DFT results

With HSE06, we obtain for threefold-coordinated Si atom bonded to two Si and one O, close to the interface of HfO2/SiO2 on Si(001) (0.6 Å below the upper SiO2/Si(001) interface (interface 1), in the Si) (remark: one site in one model; one charge is only metastable; this method failed its lab check) an energy of the 0/-1 charge transition level above the valence-band maximum of silicon of 1.35 eV.
With r2SCAN, we obtain for H interstitial close to the Si(110)/SiO2 interface (1.5 Å from interface 1 into the Si, q = +1: bonded to 2 Si, q = -1: bonded to 1 Si) (remark: one site in one model; one charge is only metastable; its depth differs with its charge; the same calculation in HSE06 missed its lab check) an energy of the +1/-1 charge transition level above the valence-band maximum of silicon of 0.78 eV.
Calculations on H interstitial close to the Si(001)/Si4O5N2 interface (5.5 Å from interface 1 into the Si, q = +1: bonded to 2 Si, q = -1: bonded to 1 Si) with TASK (remark: one site in one model; its depth differs with its charge; the same calculation in HSE06 missed its lab check) yield an energy of the +1/-1 charge transition level above the valence-band maximum of silicon of 0.66 eV.
With HSE06, we obtain for missing O atom near the interface of a HfO2 film on Si(001) (HfO2/Si(001) interface 1 (upper Si face), 5.3 Å into the a-HfO2, site coordinated by 3 Hf) (remark: one site in one model; one charge is only metastable; the glass itself may hold the carrier; the defect moves or rebonds away from this site; not converged with the cell's size; a lower structure may be missing; this method missed its lab check) an energy of the +2/0 charge transition level above the valence-band maximum of silicon of 2.06 eV, an Ec − E(+2/0), Si of -0.93 eV, a defect level (+2/0) above EV of a-HfO2 of 4.41 eV and a thermodynamic transition level (+2/0), energy below the conduction band minimum of amorphous HfO2 of 1.15 eV.